First-principles data

When a vanadium dopant on a tungsten site (next to 2 S and 4 Se) in W3ReSSe7 (#1) (1 in 6) is calculated with r²SCAN+D3(BJ) (remark: doubtful: the cell's symmetry or starting geometry may have kept it from a lower structure), the substitution energy is -0.75 eV. When K substituting for Sr in SrCa7 (Fm-3m) (1 in 4) is calculated with r2SCAN meta-GGA, the substitution energy is 0.63 eV. When a copper dopant on a tin site in rock salt tin selenide (1 in 16) is calculated with TM (remark: doubtful: it includes the strain energy of another functional's geometry), the substitution energy is 1.33 eV. When a zinc dopant on a gallium site (next to 4 Cu, 4 Ga and 2 Pd) in Pd2Cu3Ga8 (#65) (1 in 16) is calculated with r2SCAN meta-GGA, the substitution energy is -0.01 eV. We ran optPBE-vdW on Mn substituting for Ni in Ca2NiWO6 (P21/c) (1 in 4) (remark: doubtful: it includes the strain energy of another functional's geometry) and found that its substitution energy is -1.51 eV. We ran DFT-LDA on Se substituting for Br in CaHSBr (P63mc) (1 in 18) (remark: doubtful: it includes the strain energy of another functional's geometry) and found that its substitution energy is 3.13 eV. When a sulfur dopant on an iodine site (site 2 of 5) in niobium pentaiodide (NbI5) (#14) (1 in 20) is calculated with HSE06+D3(BJ), the substitution energy is 1.16 eV. When a carbon dopant on a nitrogen site in Ti2RhN (#166) (1 in 7) is calculated with GGA-PBEsol, the substitution energy is 1.94 eV.